Calculated properties

crystal; symmetry; method; remark; enthalpy of mixing ΔH_mix from the Pmm2 end members AuCu4Sn3 and AuCu4In3 [meV per atom]
AuCu4In2Sn; Pmm2; PBEsol; doubtful: the cell and its end members may not have kept one structure; -5.916